1. CsGaCl4 [I-42m]: PBE magnetization M 0.00 μB per atom